Simulation summary

Task: estimate the r2SCAN+SOC result for the (001) surface of VMo4 in C2/m (5.3 Å film).
Answer: surface energy γ 3.31 J/m²

Q: What does HSE06 give for a W-for-Sc substitution (WSc) (10-fold site) in rhombohedral Sc3Pd2 in R-3, no. 148 (1 in 18)?
A: The density of states N(E) averaged over approximately EF ± 0.4 eV is 0.729 states/eV per atom.

Q: What does HSE06 give for an Au-for-Ni substitution (AuNi) (next to 2 Ni and 10 Pt) in orthorhombic Pt13Ni3 in Amm2, no. 38 (1 in 6)?
A: The density of states N(E) averaged over approximately EF ± 0.4 eV is 0.609 states/eV per atom, the spin polarization near EF is -21.55 %, the total spin magnetic moment of the cell is 15.99 μ_B and the maximum spin magnetic moment on a single atom is 1.479 μ_B.

Q: What does HSE06 give for hexagonal Mg4Pd2GaAl in P-6m2, no. 187 (remark: doubtful: it includes the strain energy of another functional's geometry)?
A: The enthalpy of formation is -0.58 eV per atom.

Q: What does r²SCAN give for Ta substituting for Mo in Ca2ScMoO6 in C2/m (1 in 4)?
A: The density of states N(E) averaged over approximately EF ± 0.4 eV is 0.145 states/eV per atom, the spin polarization near EF is 89.42 %, the total spin magnetic moment of the cell is 3 μ_B and the maximum spin magnetic moment on a single atom is 0.623 μ_B.

Task: estimate the r²SCAN result for a Ni-for-Pt substitution (Ni_{Pt}) (site 2 of 5) in tetragonal VPt12Zn3 in P4/mmm, no. 123 (4.17% Ni).
Answer: density of states N(E) averaged over approximately EF ± 0.4 eV 0.772 states/eV per atom

Task: estimate the SevenNet-l3i5+D3(BJ) (machine-learned potential) result for Rb2NaZrOF5 in I4mm.
Answer: enthalpy of formation -3.18 eV per atom

Task: estimate the LDA result for monoclinic ordered ZrS1.75Se0.25 in Cm, no. 8.
Answer: B0 44 GPa

Task: estimate the LDA result for MgPbS2 in R-3m.
Answer: harmonic mean of the directional hole effective masses 0.302 m_0

Q: What does r2SCAN+rVV10 give for a W-for-Ti substitution (WTi) in hexagonal Ti2ZnN in P63/mmc, no. 194 (1 in 16)?
A: The substitution energy E_sub is 2.07 eV.

Q: What does SCAN+rVV10 give for cubic Cd3PbS4 in Pm-3m, no. 221?
A: The density of states N(E) averaged over approximately EF ± 0.4 eV is 0.105 states/eV per atom and the excess enthalpy over a mechanical mixture of Fm-3m PbS and Fm-3m CdS is 59.53 meV per atom.

Task: estimate the LDA result for a neutral Li interstitial in Sb3AsTe3 in C2/m (42-atom cell).
Answer: density of states N(E) averaged over approximately EF ± 0.4 eV 0.337 states/eV per atom

Task: estimate the HSE06 result for the hexagonal ScIrGa(10-10) surface in P-62m, no. 189 (6.1 Å film) (remark: doubtful: it includes the strain energy of another functional's geometry).
Answer: surface energy γ 1.67 J/m²

Task: estimate the HSE06 result for monoclinic CdHg2Zn2S5 in Cm, no. 8.
Answer: calculated bandgap energy 1.63 eV

Task: estimate the PBEsol+DMFT result for orthorhombic Ru3Co3Ge2Si4 in Amm2, no. 38.
Answer: largest persistent d-electron local moment in the paramagnet 0.385 μ_B and maximum instantaneous local moment of a d shell 1.421 μ_B

Task: estimate the PBEsol result for La substituting for W in δ-WN in P-6m2 (5.56% La).
Answer: density of states N(E) averaged over approximately EF ± 0.4 eV 0.406 states/eV per atom